Simulation summary

PBEsol predicts that SbSnTi$_2$Zr$_2$ (I4mm) (in the Zr$_2$Ti$_2$BiSb lattice) has a calculated band gap of 0.00 eV. LC-ωPBE gives HgO$_8$W$_2$Zn$_3$ (P1) (+2.4% uniaxial strain parallel to [001]) a calculated band gap of 6.53 eV.